Computed values

According to r²SCAN+rVV10, P2Se7 in P-1, no. 2 has an elastic constant C24 of 4.6 GPa, an elastic constant C25 of -0.2 GPa, an elastic constant C26 of -2.8 GPa, an elastic constant C34 of -2.7 GPa, an elastic constant C35 of -7.1 GPa and an elastic constant C36 of 1.2 GPa.

At the r2SCAN level, Sc6Ni2In in Immm shows an elastic constant C11 of 113 GPa, an elastic constant C12 of 60.1 GPa, an elastic constant C13 of 68.5 GPa, an elastic constant C22 of 120 GPa, an elastic constant C23 of 41.1 GPa and an elastic constant C33 of 121 GPa.

According to r²SCAN+rVV10, La6As3PSe2 in C2/m, no. 12 has an elastic constant C44 of 74.0 GPa, an elastic constant C55 of 36.4 GPa, an elastic constant C66 of 32.2 GPa, an elastic constant C15 of 19.7 GPa, an elastic constant C25 of -10.3 GPa and an elastic constant C35 of -7.9 GPa.

According to r²SCAN+rVV10, the iron platinum antimonide FePtSb6 in C2/m, no. 12 has an elastic constant C44 of 55.7 GPa, an elastic constant C55 of 79.2 GPa, an elastic constant C66 of 55.1 GPa, an elastic constant C15 of -6.1 GPa, an elastic constant C25 of 0.4 GPa and an elastic constant C35 of 7.0 GPa.